Calculated properties

According to r²SCAN+rVV10, a (110)-oriented surface of BeH2 (I-42d) (film thickness 5.6 Å) has an electron affinity of 3.23 eV.